fluorinated monoclinic HfO2(-111), with 18.3 F per nm², F atom (bonded to Mo; F-Mo 1.81 Å) of intact adsorbed MoF6, coverage 0.76 per nm² by r²SCAN ΔSCF on r²SCAN+rVV10 geometries (remark: not checked against measurements; the surface is metastable, as it has a lower form; a bond of the surface opens; less sure, as electrons probably drifted into a level that the hole pulls down) → core-level F 1s binding-energy shift (relative to F bonded to Mo in gaseous MoF6) 0.44 eV, final-state (screening) part of the F 1s shift (relative to F bonded to Mo in gaseous MoF6) -1.11 eV